Simulation summary

a-SiCN:H with 39 at.% H (modeled as Si36N22C28H54), reaction Si-N + H2O → Si-OH + H-N of one molecule with one Si-N bond, attack on Si with 2 N and 2 C neighbours at one 1.77 Å bond selected for a low-lying transition state, the departing N having 1 H and 2 Si neighbours at 116° and 118° to the bond by PBE0-D3(BJ) on r2SCAN+rVV10 geometries (remark: the glass is a bond-switching model) => computed Γ-point band gap of the cell before the molecule is introduced 5.49 eV, computed Γ-point electronic gap of the cell in the initial state (molecule in place, not yet reacted) 5.59 eV, computed zone-center band gap of the reacted supercell 5.60 eV